We ran HISS on a regular Si-Si bond with added NH near the interface of SiO2 on relaxed Si0.25Ge0.75(001) (0.7 Å deep in Si₀.₂₅Ge₀.₇₅, measured from interface 2) (remark: one site in one model; one charge is only metastable; a lower structure may be missing; its rebonding leaves an atom further out short of a bond; the same calculation in HSE06 missed its lab check) and found that its energy of the 0/-1 transition level relative to the valence-band edge of Si₀.₂₅Ge₀.₇₅ is 2.64 eV, its energy of the 0/-2 transition level relative to the valence-band edge of Si₀.₂₅Ge₀.₇₅ is 1.96 eV and its energy of the -1/-2 transition level relative to the valence-band edge of Si₀.₂₅Ge₀.₇₅ is 1.28 eV.